Computed values

Crystal & Symmetry & System & Functional & Remark & Ionization energy [eV] \\
\hline
ZnMoO$_4$ & - & ultrathin sheet & LDA & - & 7.98 \\
KNa$_2$P & #59 & (010)-oriented surface, t$_{film}$ = 9.6 Å & r²SCAN+D3(BJ) & - & 2.63 \\
Al$_3$B$_5$N$_5$P$_3$ & #8 & ultrathin sheet, thickness 1 layer & optB88-vdW & doubtful & 5.11 \\
β-PbO$_2$ & - & (110)-oriented surface, t$_{film}$ = 7.1 Å & mTASK & - & 7.83 \\
CoBaTe2O8 & No. 12 & (100) face, 8.5 Å slab & HSE06 & - & 7.15 \\
Cu$_2$CrSe$_4$ & #121 & ultrathin sheet, 2-layer stack & rVV10 & - & 5.04 \\
CaCuBi & #189 & (10-10)-oriented surface, t$_{film}$ = 12.4 Å & HISS & - & 2.75 \\
CdAl$_4$Sb$_4$S & #160 & (11-20)-oriented surface, t$_{film}$ = 8.7 Å & PBEsol & - & 5.06 \\